Computed values

Calculations on F6 Mo1 Na1 Tl2 (space group Fm-3m) with optB88-vdW yield a largest spin moment on one atom of 2.401 μB. Calculations on the (110) surface of Y2IrNi (space group Amm2) (8.4 Å film) with r²SCAN yield a mean distance to the nearest neighbour of 2.650 Å, a distance between the film's outermost nuclei of 6.834 Å and a shortest distance between two atoms of 2.478 Å. With GGA-PBEsol, we obtain for a (010)-oriented Cl2 Hg1 O2 Pb2 surface (space group C2/m) (3.9 Å thin film) an ionization energy of 6.09 eV. With optB88-vdW, we obtain for the (001) surface of KHgS (space group C2/m) (14.2 Å film) an ionization energy of 3.33 eV. Measurements on BaMoO4 (scheelite, I41/a) find an optical gap of 4.5 eV (powder, ball-milled 5 h at 500 rpm, crystallite size 24 nm, UV-Vis absorption). Calculations on BaMoO4 (barium molybdate) (space group P2_1/m) with HSE06 yield a theoretical band gap of 5.79 eV. Calculations on a substitutional In impurity at the Al site in Al2 B2 Ca1 O7 (space group R32) (1-in-8 replacement) with r²SCAN yield a substitution energy of 4.74 eV. Calculations on a substitutional Mg impurity at the Zn site (next to 4 Ru and 8 Zn) in Ag2 Ru1 Zn5 (space group C2/m) (1-in-20 replacement) with GGA-PBEsol yield a substitution energy of 0.08 eV. Calculations on a substitutional Cr impurity at the Mn site in Co3 Fe1 Mn1 Ni3 (space group Pmmm) (1-in-4 replacement) with GGA-PBEsol (remark: doubtful) yield a substitution energy of -0.14 eV.